{"formula": "MoSi2", "sg": "I4/mmm", "case": "cleavage through a sheet of In on Si sites in the (001) plane, C11b structure, 2.44 In per nm² or 1 per 4 primitive cells of the plane, neutral cell, cut between atomic planes 1.33 Å apart, with Si outermost on both sides", "xc": "r2SCAN", "remark": "not checked against measurements", "change in the work of rigid separation from the pure host value, per indium atom [eV]": -1.65, "peak tensile stress in unrelaxed cleavage [GPa]": 29.9, "peak traction change Δσ_max/σ_max,0 relative to the pure crystal [%]": -15.4}